First-principles data

| crystal | system | theory | remark | result |
|---|---|---|---|---|
| aqueous TaO(OH)2-OTaO(OH)2 + H2PO4⁻ reaction (Ta–O cleavage, Ta2O5 cluster model) | 3 additional explicit water molecules, 1 M etchant, alternative to the lowest pathway found, incoming group binds to the metal first | PBE0-D3(BJ)/SMD//B3LYP-D4 | this method missed its lab check; rough, as a constrained structure stands in for a saddle; the metal has fewer neighbors than in many solids, so may react far more easily than its film; the metal may hold too few waters; ωB97M-V's barriers on metals are below measured ones; forms with a further bridge, which can be much lower, were left out | activation free energy at 25 °C (largest rise from the reactants or any earlier minimum) 49.6 kJ mol⁻¹ |
| otherwise H-terminated Si(110) | band of the Si-H stretch of SiH2 bonded to Cl and Ge (the higher in wavenumber of 2 such; one mode per cell) at the reacting site after the step SiH2Cl2(g) → SiH2Cl* + Cl* (at two bonded surface atoms (bare Si and bare Ge)), cell area 1.3 nm² | PBEsol | the product may have lower forms | d_avg of the bonds involved in the stretching mode 1.493 Å |